When a Zn atom (bonded to 4 O; 3.71 Å from the defect) at interstitial H (charge +1; as a hydroxyl; nearest metals In at 2.6 Å, In at 2.6 Å, Ga at 2.6 Å, Ga at 2.7 Å and In at 3.0 Å) in amorphous 3:2:1 indium-gallium-zinc oxide is calculated with DFT-r2SCAN (remark: not checked against measurements; a learned potential made the glass; without the cell's charged background, about 0.2 eV higher per unit of positive charge; with the core hole its sign may differ), the initial-state Zn 1s binding-energy shift (relative to its element's mean in the defect-free film) is 0.34 eV and the initial-state Zn 1s binding-energy shift (relative to the same atom without the defect) is 0.05 eV.

We ran PBEsol ΔSCF on r²SCAN+rVV10 geometries on an Al atom (bonded to 3 C, and to N of the surface) of intact adsorbed AlEt3 on clean, distorted cubic TaN(100) surface (θ = 0.65 nm⁻²) (remark: not checked against measurements; the thin slab distorts; the surface is metastable, as it has a lower form; the slab is probably too thin, so it may be 0.4 eV off) and found that its core-level Al 2p3/2 binding-energy shift (relative to Al bonded to 3 C in gaseous AlEt3, after adding the adsorbate-free surface's work function) is -2.09 eV.